Calculated properties

1. Ag3In2PdZr2 [P-4m2, no. 115]: r2SCAN formation energy -0.3 eV/atom
2. MnP-type platinum silicide, biaxially strained by +3% in the (100) plane, cell otherwise fixed: SevenNet-l3i5 (machine-learned potential) energy relative to the unstrained cell 24.93 meV/atom, mean in-plane stress, positive in tension 7.714 GPa
3. RhTi4Zr [P4/mmm, no. 123]: PET-OMat-S (machine-learned potential) formation energy -0.3 eV/atom
4. Cs3AsO4 (cesium arsenate) [P63, no. 173]: PBEsol shear modulus (Hill average) 2.45 GPa, Young's modulus (Hill average) 6.53 GPa, elastic constant C11 7.12 GPa, elastic constant C12 5.01 GPa, elastic constant C13 6.66 GPa